DFT results

Crystal, Space group, Theory, Calculated band-gap energy [eV], lab value
BeLi₆O₄, P6₃mc, HSE06, 6.79, -
Y2MgRh4Si3, P-4m2, r²SCAN, 0.00, -
PdTeBrCl, P-1, HSE06, 1.48, -
In₂O₃, Pnma, HSE06, 1.68, "In2O3 (bixbyite, Ia-3): band gap 2.9 eV (direct)"
K2NbSi6O15, P-1, HSE06, 2.38, -
Cl₆InVZn, C2, HSE06, 1.57, -
Cl₆NiPu, C2/m, HSE06, 2.50, -
Ba2AgInTe5, Cmc21, HSE06, 0.99, -
PdSi₂Zr₂, C2/m, HSE06, 0.00, -
ScSi₂Zn₂, C2/m, r²SCAN, 0.00, -
SrPdIn2Ge, I4mm, HSE06, 0.00, -
TlHgO, C2/m, HSE06, 0.96, -
Mg4RhPtSn2, P-6m2, r²SCAN, 0.00, -
AgAuBr4, C2/c, HSE06, 1.19, -
Au₆PdZn₂, C2/m, HSE06, 0.00, -
N₂OSrW, P1, r²SCAN, 0.63, -
Cl₂La₂Si, P-3m1, HSE06, 0.69, -
CsRbTe₃Zr, C2/c, r2SCAN+rVV10, 1.16, -
BCF₆K, P2₁/c, HSE06, 9.19, -
CaCu5-type Ir₅Th, -, r²SCAN, 0.00, "band gap 0 eV (D2_d, a metal, no gap)"
AgCl₈Mg₂Rb₃, P-3m1, HSE06, 5.09, -
BaCd₂Rb₂Se₄, C2/m, r2SCAN+rVV10, 1.61, -
YZnPO, R-3m, GW (G0W0 from r2SCAN), 2.17, -
Ce₃LaN₆Y₂, C2/m, HSE06, 0.00, -
BrNO₃, P2₁2₁2₁, HSE06, 3.66, -
C₆H₅AsN₂S₂, P-1, HSE06, 2.20, -
F₂O₄Rb₅Tc, Amm2, r²SCAN, 1.20, -
Ca₆HNSi₂, P2₁/c, HSE06, 1.36, -
Ca₂Cs₂NpS₆, C2/m, r2SCAN+rVV10, 1.40, -
CaCuMg₃, Cmmm, r²SCAN, 0.00, -
Ba₂InLi₄Sb₃, P-4m2, r2SCAN+rVV10, 0.00, -
As₅Ca₈Cl, I-4, HSE06, 2.03, -